Simulation summary

At the DD-PBE0 on HSE06 geometries level, substitutional Al on the Si site paired with substitutional F on the C site (Al_{Si}–F_{C}) in 4H-silicon carbide (4H polytype, charge +1, spin 1/2, on the hexagonal site of Si and the quasi-cubic site of C, about Cs symmetry, nucleus: Si with 4 C at 1.88 to 1.92 Å, 2.91 Å from the atom with the most spin, mean of 2 alike) (remark: this charge is never the stable one) shows a Voronoi spin population of the atom of 0.011 electrons.

According to LC-ωPBE-D3(BJ)/SMD//B3LYP-D4, the aqueous cleavage of the Si-C bond of SiF3-CH2OH (a cluster model of a low-k film, as made or after a plasma) by water (alternative associative route rather than the lowest found, in neat water with 3 additional explicit waters) (remark: this method missed its lab check) has a Gibbs free energy barrier at 25 °C (largest rise from the reactants or any preceding minimum) of 130.4 kJ/mol.

At the HSE06-D3(BJ)//r²SCAN+rVV10 with a CCSD(T) cluster correction level, the etch step (*O)3Si(OH) + HF(g) + HF(g) → (*O)3SiF + HF(g) + H2O(g) (HF replacing OH, with a second HF as the proton's relay) on low quartz SiO2(10-10) with 7.6 vicinal silanols per square nanometre (in-plane cell area of 1.31 nm²) (remark: r2SCAN+rVV10 missed its lab check on barriers) shows a TS energy relative to isolated reactants of 0.17 eV.

At the r²SCAN+rVV10//rev-vdW-DF2 level, HI* dissociation into H* and I* on O-covered Ru(0001) (11.8 O atoms nm⁻²) (A = 1.02 nm²) (remark: not checked against measurements) shows a ΔE of reaction with adsorbates at infinite separation of -0.99 eV.